DFT results

Q: What does r2SCAN+rVV10 give for MgO(100) [Fm-3m] covered by V3S(110) [I-42m] (remark: this method failed a lab check: work of separation)?
A: The ideal work of separation is 0.861 J/m^2.

Task: estimate the r2SCAN+rVV10 result for P6/mmm YSi2(10-10) on F-43m SiC(110) (remark: this method failed a lab check: work of separation).
Answer: ideal work of separation 2.32 J/m^2

Q: What does r2SCAN+rVV10 give for LiZn(110) [Fd-3m] covered by PtTe2(0001) [P-3m1]?
A: The ideal work of separation is 1.13 J/m^2, the minimum distance across the interface d_min is 2.61 Å and the work function difference (film minus the substrate) is 0.632 eV.

Q: What does r2SCAN+rVV10 give for GaGeTe(0001) [R-3m] covered by Al4CO4(110) [Cmc2_1]?
A: The ideal work of separation is 0.260 J/m^2, the minimum distance across the interface d_min is 2.93 Å and the interface dipole is 0.506 eV.

Task: estimate the r2SCAN+rVV10 result for P21/c LaTaO4(100) on F-43m VFeSb(110).
Answer: ideal work of separation 1.27 J/m^2, minimum distance across the interface d_min 1.90 Å and interface dipole -0.776 eV

Task: estimate the r2SCAN+rVV10 result for BN(0001) [P6_3/mmc] covered by TaNi3(100) [Pmmn], lattice match 2 (remark: this method failed a lab check: work of separation).
Answer: ideal work of separation 0.673 J/m^2

Task: estimate the r2SCAN+rVV10 result for Au(100) [Fm-3m] covered by TaB(010) [Cmcm].
Answer: ideal work of separation 3.97 J/m^2, minimum distance across the interface d_min 2.64 Å and work function difference (film minus the substrate) -0.931 eV

Q: What does r2SCAN+rVV10 give for P6/mmm VB2(10-12) on P63/mmc TiSe(10-10)?
A: The ideal work of separation is 2.24 J/m^2, the minimum distance across the interface d_min is 2.27 Å and the work function difference (film minus the substrate) is -0.0695 eV.